- Ca$_2$Y$_4$Sb$_3$N$_2$ (space group I4/mmm): r²SCAN+rVV10 free-carrier plasma energy without interband screening 1.81 eV, minimum Drude plasma frequency over polarization directions 0.29 eV, energy of the lowest-lying plasmon 14.43 eV, fraction of incident sunlight absorbed by an opaque specimen 69 %, visible light transmittance of a 10 nm film 51 %, width of the hyperbolic region 0.09 eV
- Ni$_2$SiP (space group P2$_1$/c): r²SCAN free-carrier plasma energy without interband screening 4.84 eV, minimum Drude plasma frequency over polarization directions 4.64 eV, energy of the lowest-lying plasmon 20.75 eV, quasi-static Q$_{LSPR}$ (−ε$_1$/ε$_2$) at 633 nm 0.01, fraction of incident sunlight absorbed by an opaque specimen 42 %, visible light transmittance of a 10 nm film 32 %